Calculated properties

face-centered cubic metallic lithium by r²SCAN -> elastic constant C$_{11}$ 15.4 GPa, elastic constant C$_{12}$ 11.8 GPa, elastic constant C$_{44}$ 8.8 GPa